* TiAu4 in I4/mmm, No. 139: DFT-PBEsol DOS within ~0.2 eV of EF 0.502 states/eV per atom, Voigt–Reuss–Hill shear modulus 35.13 GPa, aggregate Young's modulus Y (VRH) 97.81 GPa, C11 171.6 GPa, C12 125.5 GPa, C13 150.6 GPa
* Mg2Sc3AlO8 in R-3m, No. 166: DFT (LDA) (remark: doubtful: it includes the strain energy of another functional's geometry) E_mix (ref. MgAl2O4 and MgSc2O4, both Fd-3m) 36.12 meV/atom